BaLa2PtO5 in P4/mbm, holes by HSE06 + spin-orbit coupling → highest power factor over relaxation time (300 K) 10 ×10¹⁰ W/(m K² s), highest power factor over relaxation time (600 K) 15 ×10¹⁰ W/(m K² s), highest power factor over relaxation time (900 K) 15 ×10¹⁰ W/(m K² s)
SrIrP in P213 by DFT (r2SCAN) → resistivity at 300 K 41.0 μΩ cm
rhodium(III) fluoride in No. 167 by DFT (r2SCAN) → mean longitudinal polar phonon 74 meV
Li$_7$Sn$_2$ in No. 65 by HSE06 + spin-orbit coupling → undoped conductivity over relaxation time (c, 300 K) 270 ×10¹⁸ per Ω m s, undoped conductivity over relaxation time (c, 600 K) 270 ×10¹⁸ per Ω m s, undoped conductivity over relaxation time (c, 900 K) 270 ×10¹⁸ per Ω m s
ZnInF$_4$ in No. 1 by DFT (r2SCAN) (remark: signs depend on the cell's orientation) → piezoelectric stress coefficient (e11) -0.45 C/m², piezoelectric stress coefficient (e12) -0.43 C/m², piezoelectric stress coefficient (e13) -0.16 C/m², piezoelectric stress coefficient (e14) 0.24 C/m², piezoelectric stress coefficient (e15) -0.30 C/m², piezoelectric stress coefficient (e16) -0.57 C/m²
lithium indium pyrophosphate in No. 4, holes by HSE06 + spin-orbit coupling (remark: The holes are so heavy that they may hop rather than move in bands, which the calculation assumes) → Seebeck coefficient at 900 K (doping 1e+18 per cm³) 847 μV/K, Seebeck coefficient at 900 K (doping 1e+19 per cm³) 648 μV/K, Seebeck coefficient at 900 K (doping 1e+20 per cm³) 450 μV/K, Seebeck coefficient at 900 K (doping 1e+21 per cm³) 252 μV/K
CaSnTeO$_6$ in No. 149, at a temperature of 300 K by DFT (r2SCAN) → cubic forces at classical thermal displacements percent of harmonic 13, four phonon percent of heat carrying phonons scattering 4, tunnelling percent of conductivity 1
NdAg2In in Fm-3m by DFT (r2SCAN) → mean linear thermal expansion at 300 K 18.1 ppm/K, fully quasi harmonic thermal expansion at 300 K 21.0 ppm/K, electrons part of thermal expansion 0.1 ppm/K, mean Gruneisen parameter at 300 K 2.28, thermal pressure at 300 K 4.2 MPa/K, zero point swelling 0.34 % of volume
Ta2Ni3S8 in Pbam, at 300 K by DFT (r2SCAN) → median speed (heat carriers along the worst direction) 1.7 km/s, median lifetime (heat carriers along the worst direction) 88 ps
Cu$_2$MnHfS$_4$ in No. 121 by r2SCAN and PBEsol+U → highest polar longitudinal frequency 371 cm-1
BaZr$_2$F$_{10}$ in No. 15, holes by r2SCAN + spin-orbit coupling (remark: The holes are so heavy that they may hop rather than move in bands, which the calculation assumes) → Seebeck coefficient at 600 K (doping 1e+18 per cm³) 847 μV/K, Seebeck coefficient at 600 K (doping 1e+19 per cm³) 649 μV/K, Seebeck coefficient at 600 K (doping 1e+20 per cm³) 451 μV/K, Seebeck coefficient at 600 K (doping 1e+21 per cm³) 254 μV/K
dirubidium oxalate in No. 55, holes by r2SCAN + spin-orbit coupling (remark: The holes are so heavy that they may hop rather than move in bands, which the calculation assumes) → Seebeck coefficient at 300 K (doping 1e+18 per cm³) 750 μV/K, Seebeck coefficient at 300 K (doping 1e+19 per cm³) 552 μV/K, Seebeck coefficient at 300 K (doping 1e+20 per cm³) 354 μV/K, Seebeck coefficient at 300 K (doping 1e+21 per cm³) 164 μV/K